Relaxed structures from a DFT study of interstitial O at the threading edge (a-type) dislocation in GaN (P63mc)

They can include metastable forms and reference structures, such as a clean host or a free molecule. Learned potentials proposed many of the starting structures, and made any amorphous part.

The defect in the perfect supercell (Ga336N336O), relaxed in r2SCAN:
673
Lattice="17.5099 -19.2996 0 20.6935 19.2996 0 0 0 10.3674" pbc="T T T"
Ga 22.286 -14.707 0
Ga 9.554 -9.189 -0.001
Ga 7.97 -6.436 0.003
Ga 11.151 -6.433 0
Ga 6.388 -3.681 0.009
Ga 9.565 -3.677 0.003
Ga 12.744 -3.675 0
Ga 4.817 -0.92 0.016
Ga 7.983 -0.917 0.006
Ga 11.156 -0.917 0.002
Ga 14.334 -0.917 0
Ga 3.185 1.835 0.001
Ga 6.375 1.839 0.004
Ga 9.558 1.841 0.002
Ga 12.74 1.841 0
Ga 7.962 4.596 0
Ga 11.146 4.597 -0.001
Ga 22.285 7.349 0
Ga 25.47 7.346 -0.001
Ga 19.101 7.352 0
Ga 17.511 10.111 -0.001
Ga 20.695 10.104 0.004
Ga 23.886 10.094 0.005
Ga 27.067 10.104 0.002
Ga 22.306 12.836 0.015
Ga 19.105 12.864 0.003
Ga 25.484 12.855 0.008
Ga 23.904 15.61 0.015
Ga 1.673 -0.92 0.07
Ga 20.733 15.558 0.072
N 17.52 -17.461 1.941
N 15.918 -14.703 1.942
N 11.139 -11.942 1.948
N 14.327 -11.945 1.946
N 17.512 -11.948 1.948
N 12.737 -9.189 1.95
N 15.921 -9.19 1.949
N 19.104 -9.192 1.949
N 22.286 -9.193 1.95
N 25.469 -9.192 1.95
N 20.695 -6.435 1.949
N 23.877 -6.435 1.949
N 27.059 -6.435 1.947
N 30.244 -6.433 1.946
N 19.104 -3.676 1.95
N 22.284 -3.677 1.949
N 25.466 -3.678 1.947
N 28.649 -3.677 1.944
N 31.834 -3.677 1.938
N 20.692 -0.919 1.95
N 23.872 -0.919 1.948
N 27.052 -0.919 1.945
N 30.232 -0.917 1.939
N 33.416 -0.912 1.925
N 36.626 -0.924 1.882
N 22.282 1.839 1.949
N 25.462 1.838 1.947
N 28.643 1.84 1.943
N 31.824 1.843 1.937
N 35.002 1.85 1.937
N 27.055 4.595 1.948
N 30.236 4.599 1.945
N 33.418 4.604 1.943
N 28.65 7.353 1.95
N 11.143 10.109 1.949
N 14.327 10.111 1.95
N 15.92 12.868 1.949
N 17.515 15.619 1.936
N 19.103 -14.707 1.95
N 22.287 -14.707 1.954
N 20.695 -11.95 1.95
N 23.878 -11.95 1.951
N 9.553 -9.189 1.952
N 7.967 -6.434 1.956
N 11.149 -6.433 1.953
N 14.332 -6.433 1.951
N 17.514 -6.434 1.95
N 6.381 -3.679 1.961
N 9.562 -3.676 1.956
N 12.742 -3.675 1.953
N 15.923 -3.675 1.951
N 1.626 -0.917 2.009
N 4.797 -0.921 1.968
N 7.975 -0.918 1.958
N 11.153 -0.917 1.955
N 14.333 -0.917 1.952
N 17.512 -0.918 1.951
N 3.189 1.835 1.957
N 6.374 1.837 1.958
N 9.557 1.84 1.955
N 12.739 1.841 1.953
N 15.92 1.84 1.952
N 19.101 1.84 1.951
N 7.962 4.595 1.954
N 11.145 4.597 1.953
N 14.328 4.598 1.952
N 17.51 4.597 1.952
N 20.691 4.596 1.951
N 23.873 4.595 1.95
N 25.468 7.349 1.952
N 9.552 7.352 1.951
N 12.736 7.354 1.951
N 15.919 7.355 1.952
N 19.102 7.353 1.953
N 22.285 7.351 1.953
N 17.511 10.111 1.953
N 20.696 10.108 1.957
N 23.882 10.101 1.957
N 27.064 10.106 1.954
N 19.105 12.864 1.957
N 22.296 12.854 1.967
N 25.478 12.86 1.961
N 20.708 15.597 2.009
N 23.892 15.616 1.968
Ga 35.023 -1.829 2.531
Ga 36.605 0.918 2.531
Ga 14.319 -15.614 2.577
Ga 17.507 -15.625 2.584
Ga 20.695 -15.625 2.592
Ga 12.731 -12.859 2.584
Ga 15.918 -12.866 2.584
Ga 19.102 -12.869 2.588
Ga 22.286 -12.869 2.59
Ga 11.145 -10.106 2.588
Ga 14.329 -10.108 2.587
Ga 17.512 -10.111 2.587
Ga 20.695 -10.112 2.588
Ga 23.878 -10.111 2.589
Ga 27.061 -10.11 2.589
Ga 9.559 -7.353 2.592
Ga 12.741 -7.352 2.59
Ga 15.923 -7.353 2.589
Ga 19.104 -7.354 2.588
Ga 22.286 -7.355 2.588
Ga 25.468 -7.354 2.587
Ga 28.652 -7.352 2.586
Ga 4.792 -4.602 2.601
Ga 7.973 -4.598 2.596
Ga 11.153 -4.596 2.593
Ga 14.333 -4.595 2.591
Ga 17.514 -4.596 2.589
Ga 20.694 -4.597 2.588
Ga 23.875 -4.597 2.587
Ga 27.058 -4.597 2.585
Ga 30.242 -4.594 2.582
Ga 3.213 -1.848 2.618
Ga 6.388 -1.841 2.6
Ga 9.565 -1.838 2.595
Ga 12.743 -1.837 2.592
Ga 15.923 -1.838 2.59
Ga 19.102 -1.839 2.589
Ga 22.282 -1.839 2.587
Ga 25.463 -1.84 2.585
Ga 28.644 -1.839 2.58
Ga 31.827 -1.836 2.569
Ga 1.597 0.926 2.608
Ga 4.782 0.92 2.599
Ga 7.967 0.92 2.596
Ga 11.149 0.921 2.593
Ga 14.33 0.921 2.591
Ga 17.511 0.92 2.59
Ga 20.691 0.919 2.589
Ga 23.872 0.918 2.587
Ga 27.053 0.919 2.584
Ga 30.235 0.921 2.578
Ga 33.416 0.925 2.572
Ga 6.37 3.676 2.593
Ga 9.554 3.678 2.592
Ga 12.737 3.678 2.591
Ga 15.919 3.678 2.591
Ga 19.101 3.677 2.59
Ga 22.282 3.676 2.589
Ga 25.465 3.675 2.587
Ga 28.647 3.677 2.584
Ga 31.829 3.68 2.58
Ga 7.96 6.433 2.591
Ga 11.144 6.435 2.59
Ga 14.327 6.435 2.59
Ga 17.51 6.435 2.591
Ga 20.692 6.433 2.591
Ga 23.876 6.431 2.591
Ga 27.06 6.431 2.589
Ga 30.242 6.435 2.586
Ga 12.735 9.192 2.589
Ga 15.918 9.192 2.59
Ga 19.102 9.191 2.593
Ga 22.287 9.187 2.594
Ga 25.474 9.184 2.593
Ga 28.657 9.189 2.591
Ga 14.326 11.95 2.586
Ga 17.511 11.948 2.591
Ga 20.696 11.945 2.598
Ga 23.89 11.936 2.599
Ga 27.071 11.943 2.596
Ga 15.918 14.71 2.58
Ga 19.098 14.7 2.606
Ga 22.308 14.689 2.619
Ga 20.695 17.465 2.575
N 14.316 -15.602 4.526
N 17.506 -15.623 4.538
N 20.694 -15.629 4.546
N 12.73 -12.854 4.535
N 15.918 -12.862 4.537
N 19.102 -12.869 4.541
N 22.286 -12.87 4.544
N 11.145 -10.103 4.541
N 14.329 -10.106 4.54
N 17.512 -10.11 4.54
N 20.695 -10.112 4.542
N 23.877 -10.112 4.542
N 27.061 -10.11 4.542
N 9.559 -7.351 4.545
N 12.741 -7.351 4.543
N 15.922 -7.352 4.542
N 19.104 -7.354 4.541
N 22.285 -7.355 4.541
N 25.467 -7.355 4.54
N 28.651 -7.353 4.539
N 7.973 -4.597 4.549
N 11.153 -4.595 4.545
N 14.333 -4.595 4.543
N 17.513 -4.596 4.542
N 20.693 -4.597 4.541
N 23.874 -4.598 4.54
N 27.055 -4.598 4.538
N 30.238 -4.597 4.535
N 9.564 -1.839 4.547
N 12.743 -1.838 4.545
N 15.922 -1.838 4.543
N 19.102 -1.839 4.542
N 22.281 -1.84 4.54
N 25.459 -1.841 4.537
N 28.636 -1.841 4.532
N 31.81 -1.84 4.519
N 34.986 -1.836 4.486
N 7.965 0.92 4.549
N 11.148 0.921 4.546
N 14.329 0.92 4.544
N 17.51 0.92 4.543
N 20.691 0.919 4.542
N 23.871 0.918 4.54
N 27.051 0.919 4.537
N 30.231 0.921 4.531
N 33.411 0.928 4.524
N 36.595 0.947 4.484
N 6.369 3.675 4.547
N 9.554 3.677 4.545
N 12.737 3.678 4.544
N 15.919 3.678 4.544
N 19.1 3.677 4.543
N 22.282 3.676 4.542
N 25.464 3.676 4.54
N 28.646 3.678 4.536
N 31.827 3.684 4.532
N 7.96 6.432 4.544
N 11.144 6.434 4.543
N 14.328 6.436 4.543
N 17.51 6.435 4.544
N 20.692 6.434 4.544
N 23.876 6.433 4.544
N 27.06 6.433 4.541
N 30.242 6.437 4.539
N 12.735 9.192 4.542
N 15.919 9.193 4.543
N 19.102 9.192 4.546
N 22.286 9.19 4.548
N 25.474 9.186 4.546
N 28.657 9.19 4.543
N 14.326 11.949 4.54
N 27.071 11.943 4.548
N 17.513 11.951 4.545
N 15.915 14.708 4.535
N 4.793 -4.603 4.555
N 3.207 -1.85 4.564
N 6.387 -1.842 4.551
N 1.59 0.914 4.562
N 4.778 0.918 4.553
N 20.695 11.949 4.552
N 23.889 11.94 4.551
N 19.103 14.71 4.559
N 22.304 14.698 4.567
N 20.687 17.47 4.565
Ga 33.395 -0.912 5.148
Ga 36.576 -0.898 5.081
Ga 17.495 -17.466 5.166
Ga 15.913 -14.7 5.173
Ga 19.1 -14.708 5.178
Ga 22.285 -14.708 5.184
Ga 20.694 -11.951 5.181
Ga 23.877 -11.95 5.182
Ga 11.139 -11.94 5.177
Ga 14.326 -11.944 5.177
Ga 17.511 -11.948 5.178
Ga 9.554 -9.189 5.182
Ga 12.738 -9.188 5.18
Ga 15.922 -9.19 5.179
Ga 19.104 -9.192 5.18
Ga 22.286 -9.193 5.18
Ga 25.468 -9.192 5.18
Ga 7.969 -6.435 5.186
Ga 11.15 -6.433 5.183
Ga 14.332 -6.433 5.181
Ga 17.514 -6.434 5.18
Ga 20.695 -6.435 5.18
Ga 23.876 -6.436 5.179
Ga 27.059 -6.435 5.178
Ga 30.242 -6.433 5.176
Ga 6.384 -3.679 5.191
Ga 9.563 -3.676 5.186
Ga 12.743 -3.675 5.183
Ga 15.923 -3.676 5.182
Ga 19.104 -3.677 5.181
Ga 22.284 -3.678 5.179
Ga 25.464 -3.678 5.177
Ga 28.646 -3.677 5.174
Ga 31.828 -3.674 5.169
Ga 1.61 -0.929 5.189
Ga 4.799 -0.92 5.189
Ga 7.976 -0.918 5.187
Ga 11.154 -0.917 5.185
Ga 14.333 -0.917 5.183
Ga 17.512 -0.918 5.181
Ga 20.692 -0.919 5.18
Ga 23.871 -0.92 5.178
Ga 27.048 -0.919 5.175
Ga 30.224 -0.917 5.167
Ga 3.183 1.834 5.196
Ga 6.372 1.838 5.188
Ga 9.557 1.84 5.185
Ga 12.739 1.84 5.184
Ga 15.92 1.84 5.182
Ga 19.101 1.839 5.181
Ga 22.281 1.838 5.18
Ga 25.462 1.838 5.178
Ga 28.641 1.84 5.174
Ga 31.82 1.846 5.169
Ga 35.002 1.859 5.155
Ga 7.961 4.595 5.184
Ga 11.145 4.597 5.183
Ga 14.328 4.598 5.183
Ga 17.51 4.597 5.182
Ga 20.691 4.596 5.182
Ga 23.873 4.595 5.181
Ga 27.056 4.595 5.178
Ga 30.236 4.6 5.175
Ga 33.416 4.609 5.171
Ga 25.469 7.348 5.182
Ga 9.552 7.352 5.182
Ga 12.735 7.354 5.181
Ga 15.919 7.355 5.182
Ga 19.101 7.353 5.183
Ga 22.284 7.351 5.184
Ga 28.651 7.353 5.18
Ga 11.142 10.109 5.179
Ga 14.327 10.112 5.18
Ga 17.511 10.112 5.183
Ga 20.694 10.108 5.187
Ga 23.883 10.101 5.186
Ga 27.066 10.105 5.185
Ga 15.918 12.87 5.176
Ga 19.103 12.87 5.193
Ga 22.296 12.853 5.189
Ga 25.481 12.858 5.19
Ga 17.505 15.638 5.165
Ga 20.705 15.622 5.185
Ga 23.899 15.614 5.203
N 36.156 -0.695 6.955
N 17.491 -17.474 7.124
N 15.913 -14.695 7.128
N 19.101 -14.709 7.132
N 22.284 -14.71 7.138
N 20.694 -11.951 7.134
N 23.877 -11.951 7.135
N 11.13 -11.93 7.13
N 14.325 -11.94 7.13
N 17.513 -11.946 7.131
N 9.551 -9.185 7.135
N 12.737 -9.187 7.133
N 15.922 -9.189 7.133
N 19.105 -9.191 7.133
N 22.286 -9.193 7.133
N 25.468 -9.193 7.133
N 7.968 -6.435 7.139
N 11.15 -6.432 7.136
N 14.332 -6.432 7.135
N 17.514 -6.433 7.134
N 20.695 -6.435 7.133
N 23.876 -6.436 7.132
N 27.058 -6.437 7.131
N 30.241 -6.437 7.13
N 6.389 -3.68 7.144
N 9.565 -3.676 7.139
N 12.744 -3.675 7.136
N 15.924 -3.675 7.135
N 19.104 -3.676 7.134
N 22.283 -3.677 7.132
N 25.463 -3.678 7.13
N 28.643 -3.679 7.128
N 31.824 -3.678 7.124
N 1.72 -0.946 7.138
N 4.844 -0.914 7.14
N 7.99 -0.916 7.139
N 11.159 -0.916 7.137
N 14.334 -0.916 7.136
N 17.512 -0.917 7.134
N 20.691 -0.919 7.133
N 23.867 -0.919 7.131
N 27.037 -0.918 7.127
N 30.189 -0.912 7.119
N 33.294 -0.895 7.098
N 3.175 1.825 7.149
N 6.374 1.84 7.141
N 9.558 1.841 7.138
N 12.74 1.841 7.137
N 15.92 1.841 7.135
N 19.1 1.84 7.134
N 22.279 1.839 7.133
N 25.457 1.839 7.13
N 28.631 1.844 7.126
N 31.797 1.859 7.12
N 34.932 1.94 7.106
N 7.961 4.595 7.137
N 11.145 4.597 7.136
N 14.328 4.598 7.136
N 17.509 4.597 7.135
N 20.69 4.596 7.135
N 23.871 4.595 7.133
N 27.051 4.596 7.131
N 30.227 4.606 7.128
N 33.393 4.637 7.122
N 22.283 7.35 7.137
N 25.468 7.346 7.135
N 9.552 7.352 7.135
N 12.735 7.354 7.135
N 15.919 7.355 7.135
N 19.101 7.353 7.136
N 28.647 7.355 7.133
N 11.142 10.108 7.133
N 14.327 10.11 7.133
N 17.512 10.113 7.137
N 20.694 10.105 7.14
N 23.886 10.09 7.138
N 27.065 10.104 7.138
N 22.308 12.818 7.14
N 15.918 12.865 7.13
N 19.107 12.875 7.146
N 25.483 12.853 7.143
N 20.752 15.549 7.14
N 17.508 15.629 7.124
N 23.91 15.604 7.158
Ga 34.838 -1.845 7.747
Ga 33.389 0.942 7.748
Ga 14.286 -15.56 7.766
Ga 17.507 -15.622 7.764
Ga 20.69 -15.632 7.776
Ga 15.919 -12.859 7.769
Ga 19.102 -12.87 7.771
Ga 22.285 -12.871 7.774
Ga 12.721 -12.839 7.769
Ga 11.142 -10.099 7.773
Ga 14.33 -10.104 7.771
Ga 17.513 -10.109 7.771
Ga 20.694 -10.113 7.772
Ga 23.877 -10.113 7.772
Ga 27.061 -10.11 7.772
Ga 9.56 -7.351 7.776
Ga 12.742 -7.35 7.774
Ga 15.923 -7.352 7.772
Ga 19.104 -7.354 7.772
Ga 22.285 -7.355 7.772
Ga 25.467 -7.355 7.771
Ga 28.65 -7.354 7.77
Ga 4.809 -4.613 7.788
Ga 7.979 -4.599 7.78
Ga 11.155 -4.595 7.777
Ga 14.334 -4.595 7.774
Ga 17.514 -4.596 7.773
Ga 20.694 -4.597 7.772
Ga 23.873 -4.598 7.771
Ga 27.054 -4.599 7.769
Ga 30.235 -4.599 7.766
Ga 3.299 -1.85 7.792
Ga 6.415 -1.842 7.785
Ga 9.574 -1.838 7.779
Ga 12.746 -1.837 7.776
Ga 15.923 -1.838 7.774
Ga 19.102 -1.839 7.773
Ga 22.279 -1.84 7.771
Ga 25.454 -1.84 7.769
Ga 28.62 -1.84 7.766
Ga 31.761 -1.837 7.762
Ga 1.573 0.888 7.785
Ga 4.783 0.922 7.783
Ga 7.968 0.922 7.779
Ga 11.15 0.921 7.776
Ga 14.33 0.921 7.775
Ga 17.511 0.92 7.774
Ga 20.69 0.919 7.772
Ga 23.869 0.918 7.771
Ga 27.047 0.92 7.767
Ga 30.22 0.925 7.761
Ga 36.523 1.068 7.772
Ga 6.37 3.677 7.777
Ga 9.555 3.678 7.776
Ga 12.737 3.679 7.775
Ga 15.919 3.678 7.774
Ga 19.1 3.677 7.774
Ga 22.281 3.676 7.773
Ga 25.462 3.676 7.771
Ga 28.642 3.679 7.767
Ga 31.818 3.691 7.763
Ga 7.96 6.433 7.774
Ga 11.144 6.435 7.774
Ga 14.327 6.436 7.774
Ga 17.509 6.434 7.775
Ga 20.691 6.432 7.775
Ga 23.875 6.431 7.774
Ga 27.06 6.431 7.772
Ga 30.239 6.44 7.77
Ga 12.735 9.191 7.772
Ga 15.919 9.193 7.774
Ga 19.101 9.189 7.776
Ga 22.286 9.185 7.778
Ga 25.477 9.179 7.777
Ga 28.657 9.189 7.775
Ga 14.325 11.948 7.77
Ga 20.694 11.94 7.783
Ga 23.901 11.918 7.784
Ga 27.076 11.939 7.78
Ga 17.512 11.952 7.775
Ga 22.344 14.625 7.79
Ga 15.909 14.7 7.764
Ga 19.11 14.72 7.787
Ga 21.092 17.234 7.939
O 19.653 18.311 7.972
N 14.312 -15.599 9.719
N 17.511 -15.622 9.717
N 20.694 -15.628 9.729
N 12.729 -12.852 9.722
N 15.919 -12.862 9.722
N 19.103 -12.868 9.725
N 22.286 -12.87 9.727
N 11.145 -10.103 9.725
N 14.329 -10.106 9.724
N 17.513 -10.109 9.724
N 20.695 -10.112 9.725
N 23.878 -10.112 9.726
N 27.061 -10.11 9.726
N 9.56 -7.352 9.729
N 12.741 -7.351 9.727
N 15.923 -7.352 9.726
N 19.104 -7.354 9.725
N 22.286 -7.355 9.725
N 25.468 -7.355 9.724
N 28.652 -7.353 9.723
N 4.801 -4.607 9.74
N 7.976 -4.599 9.733
N 11.154 -4.596 9.729
N 14.334 -4.595 9.727
N 17.513 -4.596 9.726
N 20.694 -4.597 9.725
N 23.874 -4.598 9.724
N 27.056 -4.598 9.722
N 30.241 -4.596 9.719
N 3.243 -1.85 9.746
N 6.4 -1.843 9.737
N 9.569 -1.839 9.732
N 12.745 -1.838 9.729
N 15.923 -1.838 9.727
N 19.102 -1.839 9.726
N 22.281 -1.84 9.724
N 25.46 -1.841 9.722
N 28.639 -1.84 9.719
N 31.82 -1.837 9.714
N 35.003 -1.837 9.688
N 1.593 0.901 9.738
N 4.784 0.916 9.737
N 7.967 0.92 9.732
N 11.149 0.921 9.73
N 14.33 0.92 9.728
N 17.51 0.92 9.727
N 20.691 0.918 9.726
N 23.871 0.918 9.724
N 27.051 0.918 9.72
N 30.231 0.921 9.715
N 33.412 0.928 9.703
N 36.583 0.969 9.722
N 6.37 3.676 9.73
N 9.554 3.678 9.729
N 12.737 3.678 9.728
N 15.919 3.678 9.727
N 19.1 3.677 9.727
N 22.282 3.676 9.726
N 25.464 3.676 9.724
N 28.646 3.677 9.721
N 31.827 3.684 9.717
N 7.961 6.433 9.727
N 11.144 6.435 9.727
N 14.328 6.436 9.727
N 17.51 6.435 9.728
N 20.692 6.433 9.728
N 23.876 6.432 9.727
N 27.061 6.431 9.725
N 30.242 6.437 9.723
N 12.736 9.192 9.726
N 15.919 9.193 9.727
N 19.102 9.19 9.73
N 22.288 9.187 9.731
N 25.477 9.182 9.73
N 28.658 9.189 9.727
N 14.327 11.949 9.724
N 17.513 11.95 9.728
N 20.7 11.943 9.736
N 23.897 11.929 9.736
N 27.074 11.941 9.732
N 15.92 14.706 9.717
N 19.121 14.708 9.738
N 22.323 14.666 9.744
N 20.854 17.37 9.865
Ga 36.674 -0.937 10.209
Ga 33.42 -0.908 10.343
Ga 17.507 -17.462 10.357
Ga 15.915 -14.702 10.356
Ga 19.101 -14.706 10.363
Ga 11.138 -11.94 10.363
Ga 14.326 -11.944 10.361
Ga 17.511 -11.948 10.362
Ga 20.694 -11.95 10.364
Ga 23.877 -11.95 10.365
Ga 12.738 -9.189 10.364
Ga 15.922 -9.19 10.363
Ga 19.104 -9.192 10.364
Ga 22.286 -9.193 10.364
Ga 25.469 -9.192 10.364
Ga 14.333 -6.433 10.365
Ga 17.514 -6.434 10.364
Ga 20.695 -6.435 10.364
Ga 23.876 -6.435 10.363
Ga 27.059 -6.435 10.362
Ga 30.243 -6.433 10.361
Ga 15.924 -3.676 10.366
Ga 19.104 -3.677 10.364
Ga 22.284 -3.678 10.363
Ga 25.465 -3.678 10.361
Ga 28.648 -3.677 10.358
Ga 31.834 -3.674 10.353
Ga 17.513 -0.918 10.365
Ga 20.692 -0.919 10.364
Ga 23.871 -0.92 10.362
Ga 27.051 -0.919 10.36
Ga 30.231 -0.917 10.356
Ga 15.92 1.84 10.366
Ga 19.101 1.839 10.365
Ga 22.282 1.838 10.364
Ga 25.462 1.838 10.362
Ga 28.642 1.839 10.358
Ga 31.823 1.843 10.35
Ga 34.994 1.858 10.359
Ga 14.328 4.598 10.366
Ga 17.51 4.597 10.366
Ga 20.691 4.595 10.366
Ga 23.874 4.594 10.365
Ga 27.056 4.594 10.362
Ga 30.237 4.599 10.359
Ga 33.415 4.61 10.36
Ga 9.552 7.353 10.365
Ga 12.736 7.354 10.365
Ga 15.919 7.355 10.366
Ga 28.652 7.352 10.364
Ga 11.143 10.11 10.363
Ga 14.327 10.112 10.364
Ga 15.919 12.87 10.363
Ga 17.517 15.63 10.351
